Calculations on the gas-phase reaction Zr(NHMe)(NMe2)3 → ZrH(NMe2)3 + HN=CH2 with PBE0-D3(BJ) (remark: not checked against measurements; the saddle lies below the separated products) yield a ΔH^‡(298 K), single step of 181.8 kJ mol⁻¹ and a ΔS‡ (298 K, 1 bar), one step of -19 J/(mol K).
With DFT-HSE06, we obtain for a sulfur-on-selenium substitution (SSe) in zincblende ZnSe an only stable charge state q of 0.00 e.